First-principles data

1. α-cristobalite SiO2(101) with 4.9 single silanols per nm², band of the Ru-N stretch of NH2 bonded to N and Ru (mixed with the skeletal bend at NH bonded to N and Ru; one mode per cell) at the reacting site after the step O-Ru(EtCp)* + N2H4 → O-Ru(NHNH2)* + EtCpH (earlier: Ru(EtCp)(dmpd) binds at O-H and loses dmpd as Hdmpd; dmpd = 2,4-dimethylpentadienyl), 1.6 nm² cell: r2SCAN+rVV10 (remark: the product may have lower forms; less sure, as it couples to atoms that were held) share of the named motion in the band 63 %
2. p(2×2)-O on Ru(0001) at a quarter monolayer in hcp hollows, band of the rock of CH3 bonded to N (mixed with the antisymmetric N-C stretch of CH3 bonded to N; the 3rd highest in wavenumber of 3 such; one mode per cell) at the reacting site after the step Hf(NMe2)4 → Hf(NMe2)3* + NMe2*, 1.0 nm² per periodic cell: r2SCAN+rVV10 (remark: the product may have lower forms) share of the named motion in the band 46 %